DFT results

Task: estimate the r²SCAN result for NiRu2Ga3 [Cmmm].
Answer: E_form -0.4 eV/atom

Task: estimate the r2SCAN+U+rVV10 result for KTlCo2Cl6 [C2/c].
Answer: E_form -1.3 eV/atom

Q: What does r2SCAN+rVV10 give for Sr2SnSe4 [Ama2]?
A: The E_form is -1.5 eV/atom.

Q: What does r²SCAN give for Ba2Ag3In [Cm]?
A: The E_form is -0.3 eV/atom.

Task: estimate the r²SCAN result for Hf2Co5ZnB2 [P4/mbm].
Answer: E_form -0.4 eV/atom

Task: estimate the r²SCAN result for SrPd6Al4 [P-6m2].
Answer: E_form -0.8 eV/atom

Q: What does r2SCAN+rVV10 give for CsCeTeS [P-6m2]?
A: The E_form is -1.9 eV/atom.

Q: What does r²SCAN give for Na5P3O10 [C2/c]?
A: The E_form is -2.4 eV/atom.
When it is measured, the formation enthalpy is -1054 kcal/mol (form II, 298 K).